Calculated properties

Crystal; Space group; Functional; Formation energy from the elements [eV/atom]
La2I3Br3; P-6; GGA-PBEsol; -1.99